polar o-HfO<sub>2</sub> with 6.25% of the cations replaced by Sn, zero external stress, random alloy modelled by one Hf<sub>30</sub>Sn<sub>2</sub>O<sub>64</sub> SQS; HSE (remark: not checked against measurements); lattice constant a: 5.256 Å; lattice constant b: 5.030 Å; lattice constant c: 5.064 Å
wurtzite ZnO with Ga on 4.17% of the cation sites and compensating vacancies on 2.08% of the cation sites, stress-free, one quasi-random Zn45Ga2O48 cell; HSE (remark: not checked against measurements); lattice constant a: 3.251 Å; lattice constant c: 5.215 Å
w-GaN with mutually compensating cation and nitrogen vacancies (2.08% and 2.08% of the respective sublattices), Ga<sub>47</sub>N<sub>47</sub> cell at its equilibrium lattice parameters; HSE; lattice constant a: 3.193 Å; lattice constant c: 5.192 Å
cubic rocksalt (B1) Al<sub>0.83</sub>Sc<sub>0.17</sub>N with 12.5% yttrium substitution on the cation sublattice, zero external stress, random alloy modelled by one Al<sub>34</sub>Sc<sub>8</sub>Y<sub>6</sub>N<sub>48</sub> SQS; LDA (remark: not checked against measurements); lattice constant a: 4.231 Å
Li+In co-substituted rocksalt ZnO (cation-site fractions: 4.17% Li, 4.17% In), zero external stress, random alloy modelled by one Zn<sub>44</sub>Li<sub>2</sub>In<sub>2</sub>O<sub>48</sub> SQS; LDA (remark: not checked against measurements); lattice constant a: 4.226 Å
Ca/Nb co-substituted GaN in the layered hexagonal phase, kept flat, with cation-site fractions of 4.17% and 2.08%, respectively, zero external stress, random alloy modelled by one Ga<sub>45</sub>Ca<sub>2</sub>NbN<sub>48</sub> SQS; GGA-PBEsol (remark: not checked against measurements); lattice constant a: 3.344 Å; lattice constant c: 4.695 Å
Ca/Zr co-substituted Al<sub>0.75</sub>Sc<sub>0.25</sub>N in the layered hexagonal phase, kept flat, with cation-site fractions of 4.17% and 4.17%, respectively, zero external stress, random alloy modelled by one Al<sub>32</sub>Sc<sub>12</sub>Zr<sub>2</sub>Ca<sub>2</sub>N<sub>48</sub> SQS; LDA (remark: not checked against measurements); lattice constant a: 3.424 Å; lattice constant c: 4.258 Å
polar o-phase of ZrO<sub>2</sub> (Pca2₁), (011) film, -3% epitaxial strain; GGA-PBEsol (remark: not checked against measurements); lattice constant a: 5.099 Å; lattice constant b: 5.067 Å; lattice constant c: 5.063 Å
wurtzite AlN co-doped with In (8.33% of cation sites) and Y (8.33% of cation sites), zero external stress, random alloy modelled by one Al<sub>40</sub>In<sub>4</sub>Y<sub>4</sub>N<sub>48</sub> SQS; LDA (remark: not checked against measurements); lattice constant a: 3.178 Å; lattice constant c: 5.057 Å
zinc blende GaN co-doped with 33.3% Mg and 16.7% Nb on the cation sites, zero external stress, random alloy modelled by one Ga<sub>24</sub>Mg<sub>16</sub>Nb<sub>8</sub>N<sub>48</sub> SQS; LDA (remark: not checked against measurements); lattice constant a: 4.582 Å
Al<sub>0.83</sub>Sc<sub>0.17</sub>N in the layered hexagonal phase constrained flat, with anion-site O at 6.25% and compensating cation vacancies at 2.08% of cation sites, zero external stress, random alloy modelled by one Al<sub>39</sub>Sc<sub>8</sub>N<sub>45</sub>O<sub>3</sub> SQS; r²SCAN (remark: not checked against measurements); lattice constant a: 3.363 Å; lattice constant c: 4.208 Å
wurtzite GaN co-doped with Be (16.7% of cation sites) and Si (16.7% of cation sites), zero external stress, random alloy modelled by one Ga<sub>32</sub>Be<sub>8</sub>Si<sub>8</sub>N<sub>48</sub> SQS; r²SCAN+rVV10 (remark: not checked against measurements); lattice constant a: 3.084 Å; lattice constant c: 5.013 Å